Calculations on In3Al3As2N3Sb (space group Cm) with HSE06 yield a DOS within ~0.4 eV of E_F of 0.072 states/eV per atom.

With EAM (force field), we obtain for Fe2Pd3Cu (space group #123) a mean atomic volume of 13.4 Å3/atom.

Calculations on ZrTiCo2Cu2In2 (space group #115) (-1.6% biaxial strain in the (110) plane) with r2SCAN yield a DOS within ~0.2 eV of E_F of 0.884 states/eV per atom, an E_strained − E_unstrained of 4.044 meV/atom and an average in-plane normal stress (+ tensile, − compressive) of -2.553 GPa.

With PET-OMat-S+D3(BJ) (machine-learned potential), we obtain for Cd6Hg2Se5Te3 (space group #156) a mean atomic volume of 31.1 Å3/atom.